Calculated properties

[DFT (r2SCAN)] K2Li2SeTe in P4mm, Sb substituting for Te, 1 in 4: net spin magnetic moment per cell = 1 μB, largest on-site spin moment = 0.393 μB